PBEsol on HSE06 geometries gives a substitutional C impurity at the O site in wurtzite zinc oxide (charge -1, spin 1/2, about C1 symmetry, nucleus: Zn with 1 C at 1.95 Å and 3 O at 1.98 to 2.04 Å, 1.95 Å from the atom with the most spin) (remark: rough, as it's sensitive to the k-mesh; the isotropic part lacks core polarization) an isotropic hyperfine coupling constant of ⁶⁷Zn of 15.5 MHz and a Zn-67 anisotropic HFCC A_dip (A∥ = A_iso + 2A_dip) of 5.21 MHz.
HSE predicts that the N-Si pair (N_O–Si_Ga) in monoclinic IGZO (P2/m) (Ga and Zn ordered in rows, charge +1, spin 1/2, on the O site with 2 Ga and 2 Zn at a mean 2.03 Å, about C1 symmetry, nucleus: Zn with 3 O at 1.97 to 2.00 Å and 1 N at 2.04 Å, 2.04 Å from the atom with the most spin) (remark: the isotropic part lacks core polarization) has an isotropic hyperfine coupling constant of ⁶⁷Zn of -20.1 MHz and a Zn-67 anisotropic HFCC A_dip (A∥ = A_iso + 2A_dip) of -1.07 MHz.